{"formula": "BaGe2O5", "sg": "Cmce, #64", "xc": "r2SCAN", "net magnetization [Bohr magnetons per atom]": 0.00}